DFT results

[r2SCAN] RhNi2Te6 in P-31m, (10-10) surface, 11.6 Å film (remark: doubtful: the cells may differ in a second way, such as a distortion that only some of them made, so their differences needn't come from the stated change): E_surf = 0.65 J/m^2
[LDA] cubic Rb2MnHgCl6(100) slab in Fm-3m, #225, 14.4 Å thick film (remark: not the ground state; doubtful: it includes the strain energy of another functional's geometry): E_surf = 0.38 J/m^2
[PET-MAD-S 1.6 (machine-learned potential)] orthorhombic BaTeS3(001) slab in Pnma, #62, 22.0 Å thick film: E_surf = 0.31 J/m^2
[vdW-DF2] tetragonal Zn4O3S(100) slab in I-42m, #121, 9.6 Å thick film (remark: doubtful: it includes the strain energy of another functional's geometry): E_surf = 1.53 J/m^2
[r2SCAN] hexagonal ScZrIn(10-10) slab in P63/mmc, #194, 13.0 Å thick film: E_surf = 1.46 J/m^2
[HISS] monoclinic LaTeO4F(010) slab in C2/m, #12, 7.6 Å thick film (remark: doubtful: it includes the strain energy of another functional's geometry): E_surf = 0.36 J/m^2
[PBEsol] tetragonal CsCuF3(101) slab in P4/mbm, #127, 8.4 Å thick film (remark: doubtful): E_surf = 0.31 J/m^2
[HSE06] rhombohedral BaLaTe2(10-10) slab in R-3m, #166, 6.7 Å thick film (remark: doubtful: it includes the strain energy of another functional's geometry): E_surf = 0.73 J/m^2
[PBEsol+D3(BJ)] cubic Rb3Bi(110) slab, 15.8 Å thick film (remark: doubtful: it includes the strain energy of another functional's geometry): E_surf = 0.37 J/m^2
[PBEsol] tetragonal Ca3Pd2Au(110) slab in P4/mmm, #123, 9.9 Å thick film: E_surf = 0.74 J/m^2
[PET-OMAD-S (machine-learned potential)] monoclinic Rb3LaCl6(010) slab in C2/m, #12, 16.0 Å thick film: E_surf = 0.10 J/m^2
[vdW-DF-cx] hexagonal magnesium nitride(10-10) slab in P63/mmc, #194, 9.0 Å thick film (remark: doubtful: it includes the strain energy of another functional's geometry): E_surf = 1.49 J/m^2
[PET-OMat-S (machine-learned potential)] tetragonal CaMgSi2P4(100) slab in I-4, #82, 12.6 Å thick film: E_surf = 0.72 J/m^2
[PBEsol] tetragonal BaSr2Fe2O6(101) slab in I4/mmm, #139, 7.6 Å thick film (remark: not the ground state): E_surf = 0.72 J/m^2
[PBEsol] Sr2PdZn in R3m, (11-20) surface, 8.8 Å film: E_surf = 0.66 J/m^2
[HSE06] tetragonal Sr2CoPtO6(100) slab in I4/m, #87, 7.9 Å thick film (remark: doubtful: it includes the strain energy of another functional's geometry): E_surf = 0.89 J/m^2
[PBEsol] tetragonal In2AlTe4(101) slab in I-42m, #121, 5.7 Å thick film: E_surf = 0.21 J/m^2
[HISS+SOC] tetragonal Hg2Zn3S4Se(100) slab in I-4m2, #119, 3.9 Å thick film (remark: doubtful: it includes the strain energy of another functional's geometry): E_surf = 0.28 J/m^2
[PET-OMat-S (machine-learned potential)] monoclinic ZrTi4Ir(010) slab in C2/m, #12, 4.5 Å thick film: E_surf = 1.62 J/m^2
[r²SCAN+rVV10] heazlewoodite-type trinickel diselenide(10-10) slab, 8.6 Å thick film: E_surf = 1.20 J/m^2
[PBEsol] RbCaSb in P4/nmm, (100) surface, 8.0 Å film: E_surf = 0.48 J/m^2
[PBEsol] Zr4ZnGa in P4/mcc, (101) surface, 8.2 Å film: E_surf = 1.80 J/m^2
[MACE-MPA-0 (machine-learned potential)] tetragonal Zr5RuFe4(110) slab in P4/mmm, #123, 6.7 Å thick film: E_surf = 1.85 J/m^2
[PBEsol] tetragonal vanadium(III) oxyfluoride(001) slab in P41212, #92, 6.1 Å thick film: E_surf = 1.22 J/m^2